At the PW91 level, a thin (001)-oriented layer of TaAl₁₂ intermetallic (~8 Å thick, outermost Al replaced by Ag) shows a calculated band gap of 0.0 eV.
According to optB88-vdW, a (010)-oriented monoclinic O₂Zr surface (10.5 Å slab) has an IP of 4.0 eV.